Computed values

| compound | space group | theory | result |
|---|---|---|---|
| NbPd2Al | #123 | MS-B86bl | ΔEf -0.69 eV per atom |
| ScLaSi2 | #38 | SCAN | cell volume per atom 22.2 Å3/atom |